elementary step *Al(Me-amd)Cl<sub>2</sub> → *Al(Me-amd)Cl + *Cl on CoAl(110) (Al/Co-terminated), Me-amd: N,N'-dimethylacetamidinate; rev-vdW-DF2 (remark: close to its periodic image, so may depend on the cell's size); d<sub>TS</sub>(Al-Cl), breaking bond: 2.90 Å; magnitude of the imaginary frequency at the transition state in the rigid-slab approximation: 90 1/cm; net adsorbate charge at the transition state from Bader analysis: -0.33 e; ΔZPE‡ (forward): 0.00 eV